DFT results

## m-HfO₂, Ca–N complex (Ca_Hf–N_O), charge +1, spin 1, on the O site with 3 Hf at a mean 2.08 Å, about C1 symmetry, nucleus: N with 1 O at 1.26 Å, 2 Hf at 2.30 to 2.93 Å and 1 Ca at 2.37 Å, part of the defect and with the most spin
DD-PBE0 on HSE06 geometries results
isotropic ¹⁴N hfcc: 23.5 MHz
axial part b of the ¹⁴N hyperfine interaction (A∥ = a_iso + 2b): -19.0 MHz
quadrupolar coupling constant CQ for nitrogen-14: 2.11 MHz
Voronoi spin population of the atom: 1.321 electrons

## a Ga vacancy near the interface of SiO2 on GaN(1-100), 6.3 Å into the GaN from interface 1, at a site bonded to 4 N
DFT-r2SCAN results
remark: one site in one model; the same calculation in HSE06 missed its lab check
effective correlation energy U_eff at charge state -1: 0.40 eV
effective correlation energy U_eff at charge state -2: 0.47 eV